Simulation summary

We ran MACE-MPA-0 (machine-learned potential) on NbTaAl$_2$O$_8$ (C2) (remark: doubtful) and found that its lowest Γ-point phonon frequency excluding acoustic modes (imaginary reported as negative) is 154.8 1/cm.
When WSnS$_4$ (P3m1) is calculated with DFT-LDA, the DOS near E$_F$ (about ±0.2 eV) is 0.231 states/eV per atom.
We ran DFT (PBEsol) on Ag$_2$NiPd (Pmmm) (+1.6% (010) biaxial strain, out-of-plane dimension fixed) and found that its net magnetization is 0.12 μB per atom.
We ran r2SCAN meta-GGA on AlGaP$_2$ (P3m1) (-0.5% [0001] uniaxial strain) and found that its mean transverse strain ε$_{trans}$ is 0.088 %.
We ran DFT-LDA on InBP$_2$ (R3m) ((10$\bar{1}$0) plane strained biaxially by -3%) and found that its DOS near E$_F$ (about ±0.2 eV) is 0.093 states/eV per atom.
When Al$_2$YN$_3$ (P$\bar{3}$m1) is calculated with PET-MAD-S 1.6 (machine-learned potential), the elastic stiffness coefficient c$_{44}$ is 138.1 GPa, the Voigt-Reuss-Hill Poisson ratio ν$_{VRH}$ is 0.231, the longitudinal wave velocity of the polycrystalline aggregate is 8.861 km s⁻¹, the transverse elastic wave velocity in the polycrystal is 5.239 km s⁻¹ and the θ$_D$^el is 793.6 K.
When a sheet of SnSe2 is calculated with DFT (PBE), the harmonic average of the effective mass of holes over crystal directions is 0.368 m0.
We ran LAK on BaZnAsF (P4/nmm) and found that its harmonic average of the effective mass of holes over crystal directions is 0.467 m0.